Computed values

Q: What does r2SCAN give for Sc4C2SbHF (P63mc)?
A: The shear modulus is 70 GPa and the Young's modulus is 174 GPa.

Task: estimate the r2SCAN result for Sc2AgZn (Fm-3m, No. 225).
Answer: shear modulus 40 GPa and Young's modulus 105 GPa

Task: estimate the r2SCAN+rVV10 result for BeF2 (P-1, No. 2).
Answer: shear modulus 12 GPa and Young's modulus 24 GPa

Q: What does r2SCAN+U give for BeV2O4 (P2_1/c, No. 14)?
A: The shear modulus is 108 GPa and the Young's modulus is 277 GPa.

Task: estimate the r2SCAN result for Ca2Pt2O7 (Fd-3m, No. 227).
Answer: shear modulus 73 GPa and Young's modulus 190 GPa

Task: estimate the r2SCAN+U result for HgFe2O4 (Fd-3m, No. 227).
Answer: shear modulus 44 GPa and Young's modulus 121 GPa

Task: estimate the r2SCAN result for Sc6GeS5 (C2/m, No. 12).
Answer: shear modulus 62 GPa and Young's modulus 154 GPa

Task: estimate the r2SCAN result for ScMo(PO4)3 (R-3, No. 148).
Answer: shear modulus 39 GPa and Young's modulus 95 GPa

Q: What does r2SCAN give for Ti4N5 (P-1)?
A: The shear modulus is 163 GPa and the Young's modulus is 397 GPa.

Q: What does r2SCAN give for MoB2O6 (P-1, No. 2)?
A: The shear modulus is 17 GPa and the Young's modulus is 42 GPa.

Task: estimate the r2SCAN result for BaLaAlO4 (P212121).
Answer: shear modulus 56 GPa and Young's modulus 143 GPa

Q: What does r2SCAN give for Mg2Pd2Al (I4/mmm, No. 139)?
A: The shear modulus is 38 GPa and the Young's modulus is 98 GPa.